DFT results

compound	system	functional	remark	result
α-cristobalite SiO2(101) with 4.9 single silanols per nm²	surface O atom (bonded to Si, and to Hf of the adsorbate; 0.3 Å below the adsorbate-free surface's top heavy atom) beside the adsorbed product of the step Hf-O-H* + Ti(OMe)4 → Hf-O-Ti(OMe)3* + MeOH (earlier: HfCl4 binds at O-H and loses Cl as HCl, then H2O replaces the grafted group's Cl with OH, releasing HCl (three times)), coverage 0.61 per nm²	r2SCAN ΔSCF on r2SCAN+rVV10 geometries	its lab check passed, but had no case like this; the product may have lower forms	O 1s BE (vs. E_vac of the adsorbate-free surface, one-point calibration to experiment) 536.74 eV; O 1s relative binding energy (substrate line set to zero) -1.23 eV; O 1s CLS in the initial-state approximation, relative to the substrate peak -0.66 eV; screening component of the substrate-referenced oxygen 1s binding-energy shift -0.57 eV
hydroxylated monoclinic HfO2(-111), with 2.3 terminal OH and 2.3 bridging OH per nm²	O atom (bonded to C, and to Hf of the surface; one of 2 alike) of intact adsorbed tricarbonyl(1,3-cyclohexadiene)ruthenium, coverage 0.76 per nm²	PBEsol ΔSCF on r2SCAN+rVV10 geometries	its lab check passed, but had no case like this	O 1s BE (vs. E_vac of the adsorbate-free surface, one-point calibration to experiment) 538.96 eV; O 1s relative binding energy (substrate line set to zero) 3.62 eV
Al₂O₃(0001) (α phase, clean surface)	surface O atom (bonded to 2 Al, and to Si of the adsorbate; 0.2 Å above the adsorbate-free surface's top heavy atom) beside reacted Si2H6 (split into H5Si2 (on O) and H (on Al)), coverage = 0.73/nm2	HSE06 ΔSCF on r2SCAN+rVV10 geometries	its lab check passed, but had no case like this; other products may be lower	O 1s BE (vs. E_vac of the adsorbate-free surface, one-point calibration to experiment) 537.09 eV; O 1s relative binding energy (substrate line set to zero) 1.86 eV
bare amorphous InGaZnO4	O atom (bonded to Ru, and to Ga of the surface) of intact adsorbed RuO4, coverage 0.86 per nm²	r2SCAN ΔSCF on r2SCAN+rVV10 geometries	its lab check passed, but had no case like this; one small patch, and a learned potential made the glass; less sure, as electrons probably drifted into a level that the hole pulls down	O 1s BE (vs. E_vac of the adsorbate-free surface, one-point calibration to experiment) 536.36 eV; O 1s relative binding energy (substrate line set to zero) 0.32 eV; screening component of the substrate-referenced oxygen 1s binding-energy shift -1.49 eV